Formula & Symmetry & Method & Result \\
\hline
Mg$_{2}$TaN$_{3}$ & Cmc2$_{1}$ & r2SCAN meta-GGA & volumetric mass density 5.705 g cm⁻³; nearest-neighbor distance averaged over all atoms 1.974 Å; lattice parameter a 10.12 Å; lattice parameter b 5.941 Å; c-axis lattice parameter 5.257 Å; shortest interatomic distance involving Ta 1.903 Å \\
ScAlN$_{2}$ & P2/m & r2SCAN meta-GGA & cell volume per atom 9.9 Å^3/atom \\
Na$_{2}$ScGaS$_{4}$ & I$\bar{4}$ & HISS & calculated bandgap energy 4.38 eV \\
Ca$_{2}$Al$_{3}$InO$_{8}$ & Pm & MACE-MPA-0 (machine-learned potential) & polycrystalline transverse sound velocity 3.973 km/s; elastic-constant Debye temperature T$_{D}$ 582.4 K \\
Ru$_{5}$Ir & P$\bar{6}$2m & BEEF-vdW & calculated bandgap energy 0.00 eV \\
Cd$_{2}$Zn$_{2}$S$_{3}$Se & Pmm2 & DD-PBE0 & calculated minimum direct band gap 2.306 eV \\
Ba$_{2}$HfTiRh$_{2}$As$_{4}$ & C222 & GGA-PBEsol & E$_{f}$ -0.98 eV atom⁻¹ \\
LaAgIn$_{5}$ & P4/mmm & r2SCAN meta-GGA & cell volume per atom 25.9 Å^3/atom \\